Simulation summary

r²SCAN gives hexagonal Ho$_2$NiAs$_2$ (P6$_3$/mmc, no. 194) a 5d-projected electron count per Ho site in the occupied bands of 2.1, a 3d-projected electron count per Ni site in the occupied bands of 9.0, a barycentre of the filled part of the Ni 3d band referenced to the Fermi energy of -1.70 eV, a 4s-projected electron count per As site in the occupied bands of 1.5, a barycentre of the filled part of the As 4s band referenced to the Fermi energy of -11.29 eV and a 4p-projected electron count per As site in the occupied bands of 3.9.

r²SCAN predicts that YbNaGeO$_{4}$ (Pnma, orthorhombic) has a 4p-projected electron count per Ge site in the occupied bands of 1.0, an occupied Ge 4p band centre relative to the VBM of -3.98 eV, a 2p-projected electron count per O site in the occupied bands of 5.0 and an occupied O 2p band centre relative to the VBM of -2.30 eV.

r²SCAN predicts that Ga$_{3}$Au$_{2}$Y (C2/m, monoclinic) has a 4d-projected electron count per Y site in the occupied bands of 2.1, a barycentre of the filled part of the Y 4d band referenced to the Fermi energy of -2.81 eV, a 5d-projected electron count per Au site in the occupied bands of 9.5, a barycentre of the filled part of the Au 5d band referenced to the Fermi energy of -5.37 eV, a 4s-projected electron count per Ga site in the occupied bands of 1.2 and a barycentre of the filled part of the Ga 4s band referenced to the Fermi energy of -6.52 eV.

r²SCAN gives Ga$_{2}$MgSr$_{3}$ (P4/mmm, tetragonal) a 4s-projected electron count per Ga site in the occupied bands of 1.7, a barycentre of the filled part of the Ga 4s band referenced to the Fermi energy of -5.71 eV, a 4p-projected electron count per Ga site in the occupied bands of 2.8 and a barycentre of the filled part of the Ga 4p band referenced to the Fermi energy of -1.13 eV.